Computed values

According to DFT-r2SCAN, Ba<sub>2</sub>La<sub>4</sub>FeCo [#160] (periodic 1/1 multilayer) has a volume per atom of 37 Å3/atom.

According to DFT-PBEsol, Ta<sub>2</sub>CoAgCu<sub>4</sub> [#25] (periodic 1/1 multilayer) has a formation energy of 0.1 eV per atom.

At the DFT-PBEsol level, FeCoPt<sub>6</sub> [#166] (periodic 2/2 multilayer) shows a mass per unit volume of 18.83 g/cc, a mean nearest-neighbor separation of 2.712 Å, a cell parameter a of 5.434 Å, a unit cell dimension c of 26.60 Å, an average distance from Fe to its 12 nearest neighbors of 2.717 Å and an average distance from Co to its 12 nearest neighbors of 2.716 Å.

At the PET-OMat-S (machine-learned potential) level, FeNiGe2 [P6/mmm] (2 + 2 superlattice) shows a volume per atom of 14 Å3/atom.